Computed values

With DFT-r2SCAN, we obtain for Cu5MgS5Se (P3m1) (+1.5% biaxial strain in the (0001) plane) a DOS near EF (about ±0.4 eV) of 0.683 states/eV per atom, a ΔE vs. the undeformed cell of 3.143 meV atom⁻¹ and an average in-plane stress (tensile positive) of 1.856 GPa.

Calculations on BaLuP2O8 (P-3m1) (at 2 GPa) with DFT-r2SCAN yield a DOS near EF (about ±0.4 eV) of 0.766 states/eV per atom.

Calculations on Al3In3P5Sb (P3m1) (-1.5% biaxial strain in the (10-10) plane) with DFT-HSE06 yield a DOS near EF (about ±0.4 eV) of 0.042 states/eV per atom.

With WC, we obtain for Ga2InSb3N6 (Amm2) (on the lattice of InGa2Al3N6) a DOS near EF (about ±0.4 eV) of 0.222 states/eV per atom.

Calculations on Sc4SiSe2S (Fmmm) with DFT-HSE06 yield a DOS near EF (about ±0.4 eV) of 0.311 states/eV per atom.

With DFT-PBEsol, we obtain for Cr3Ti5C2N2 (C2) a DOS near EF (about ±0.4 eV) of 0.748 states/eV per atom, a spin polarization P close to the Fermi level of 4.51 % and a maximum local spin moment of 0.788 μ_B.

Calculations on NbPd6Cu (Amm2) with DFT-PBEsol yield a DOS near EF (about ±0.4 eV) of 0.755 states/eV per atom and an energy relative to the P4/mmm ordering of 6.592 meV atom⁻¹.

With revTPSS, we obtain for the Ti-Cr-Mn compound Ti5CrMn6 (Immm) a DOS near EF (about ±0.4 eV) of 0.971 states/eV per atom.

With DFT-r2SCAN, we obtain for cobalt nickel silicide (Co3Ni5Si4) (P3m1) a DOS near EF (about ±0.4 eV) of 0.530 states/eV per atom, a spin polarization P close to the Fermi level of -18.91 % and a maximum local spin moment of 1.285 μ_B.

With DFT-r2SCAN, we obtain for the W-Mo-Cu-Ru compound W3MoCu2Ru10 (P4/mmm) a DOS near EF (about ±0.4 eV) of 0.884 states/eV per atom.

Calculations on the Nb-Ru-Pt-Al compound NbRu5PtAl5 (I-4m2) with DFT-PBEsol yield a DOS near EF (about ±0.4 eV) of 0.415 states/eV per atom, a G_VRH of 119.5 GPa, a Hill Young's modulus EH of 305.2 GPa, an elastic stiffness c11 of 386.8 GPa, an elastic stiffness c12 of 141.9 GPa and an elastic stiffness c13 of 153.1 GPa.

With rev-vdW-DF2, we obtain for tantalum tin platinum sulfide (TaSn2PtS8) (P2/m) (+1% biaxial strain in the (001) plane, other dimensions held) (remark: doubtful: the average over energy may be far from the value at the Fermi level itself, and can even change the other way) a DOS near EF (about ±0.4 eV) of 0.248 states/eV per atom.

Calculations on the Mn-Fe-Co-Ni compound Mn2Fe2CoNi3 (Fmmm) with DFT-HSE06 (remark: doubtful: the cells may differ in a second way, such as a distortion that only some of them made, so their differences needn't come from the stated change) yield a DOS near EF (about ±0.4 eV) of 0.278 states/eV per atom, a spin polarization P close to the Fermi level of 5.92 % and a maximum local spin moment of 3.971 μ_B.

Calculations on zirconium tantalum boride (ZrTa5B6) (C2/m) (+2% biaxial strain in the (001) plane, other dimensions held) with DFT-r2SCAN yield a DOS near EF (about ±0.4 eV) of 0.196 states/eV per atom, a ΔE vs. the undeformed cell of 17.52 meV atom⁻¹ and an average in-plane stress (tensile positive) of 10.86 GPa.

Calculations on holmium polonide (I4/mmm) with MS-PBEl yield a DOS near EF (about ±0.4 eV) of 0.985 states/eV per atom and a maximum local spin moment of 3.351 μ_B.

Calculations on Y6As5S (C2/m) with LAK yield a DOS near EF (about ±0.4 eV) of 0.163 states/eV per atom.